At the HISS level, a Ti atom occupying a Ge lattice site (TiGe) in α-quartz germanium dioxide (P3<sub>1</sub>21) (net spin 1 μB at charge +1 and 0 μB at charge 0) (remark: the same atoms are lower as another defect) shows a configuration-coordinate difference ΔQ between the q = +1 and q = 0 equilibrium geometries of 2.67 amu^½ Å and a largest atom displacement on changing charge state, +1/0 of 0.19 Å.
According to DD-r2SCAN, an interstitial H atom (H<sub>i</sub>) in zircon-type ZrSiO<sub>4</sub> (net spin 0 μB at charge +1 and 1 μB at charge 0) (remark: one charge is never the lowest (negative U)) has a configuration-coordinate difference ΔQ between the q = +1 and q = 0 equilibrium geometries of 1.42 amu^½ Å and a largest atom displacement on changing charge state, +1/0 of 0.10 Å.
At the HISS level, interstitial H next to interstitial O in monoclinic HfO2 (P21/c) (net spin 1 μB at charge +2 and 0 μB at charge +1, in a metastable form at charge +2) (remark: the pair isn't bound at some charges; one charge is only metastable) shows a configuration-coordinate difference ΔQ between the q = +2 and q = +1 equilibrium geometries of 3.57 amu^½ Å and a largest atom displacement on changing charge state, +2/+1 of 0.16 Å.
According to hybrid DFT (HSE06), Hf on Si's site next to a vacancy of N in beta-Si3N4 (P63/m) (on the N site with 3 Si neighbours at a mean 1.74 Å, net spin 1 μB at charge -2 and 0 μB at charge -3) has a configuration-coordinate difference ΔQ between the q = -2 and q = -3 equilibrium geometries of 2.10 amu^½ Å and a largest atom displacement on changing charge state, -2/-3 of 0.32 Å.